Simulation summary

Mo3Se2Te4, isolated sheet by GGA-PBE -> IP 4.96 eV
CaC2 (I4/mmm), (001) surface, 15.8 Å film by GGA-PBEsol -> IP 6.08 eV
2H-CdI2, isolated sheet, 1 layer by optB88-vdW -> IP 6.49 eV
tetragonal GeSc2Te4 (I-4m2, No. 119), (1 0 0) surface plane, 8.7 Å film by HSE -> IP 4.90 eV